Computed values

ωB97M-V//ωB97X-D3(BJ) predicts that gaseous TiI2 (name: titanium diiodide) (remark: a ground state's spin is unsure) has a Ti-centred 3d character of the orbital holding the additional electron in the structurally relaxed anion of 93 % and a root-mean-square radius of the excess electron's orbital at the optimized anion geometry of 1.2 Å.
ωB97M-V//ωB97X-D3(BJ) predicts that gaseous TiCpBr2 (name: dibromo(cyclopentadienyl)titanium) has a Ti-centred 3d character of the orbital holding the additional electron in the structurally relaxed anion of 82 %, a Br-centred 4p character of the orbital holding the additional electron in the structurally relaxed anion of 8 %, a C-centred 2p character of the orbital holding the additional electron in the structurally relaxed anion of 5 %, a fraction of the relaxed anion's excess-electron orbital outside the occupied free-atom shells of 5 % and a root-mean-square radius of the excess electron's orbital at the optimized anion geometry of 1.4 Å.
ωB97M-V//ωB97X-D3(BJ) predicts that gaseous TiF4 (name: titanium tetrafluoride) has a Ti-centred 3d character of the orbital holding the additional electron in the structurally relaxed anion of 73 %, a F-centred 2p character of the orbital holding the additional electron in the structurally relaxed anion of 14 %, a fraction of the relaxed anion's excess-electron orbital outside the occupied free-atom shells of 10 % and a root-mean-square radius of the excess electron's orbital at the optimized anion geometry of 1.1 Å.
ωB97M-V//ωB97X-D3(BJ) predicts that gaseous TiCl3(OEt) (name: trichloro(ethoxo)titanium) has a Ti-centred 3d character of the orbital holding the additional electron in the structurally relaxed anion of 74 %, a Cl-centred 3p character of the orbital holding the additional electron in the structurally relaxed anion of 15 %, a fraction of the relaxed anion's excess-electron orbital outside the occupied free-atom shells of 9 % and a root-mean-square radius of the excess electron's orbital at the optimized anion geometry of 1.3 Å.